4H-SiC, Mn on C's site, 4H polytype, quasi-cubic (k) C site, charge +2, 3 unpaired electrons, Mn relaxed off the site, like an interstitial beside a vacancy
functional: HSE06 (partly with r2SCAN force constants) + T-matrix
remark: not checked against measurements; the defect's scattering is probably a little low; a weak resonance can come from the cell's size; leaves out scattering by the defect's spin or reorientation; from a small supercell, whose images affect the defect strongly
ν_res for phonon scattering: 4.1 THz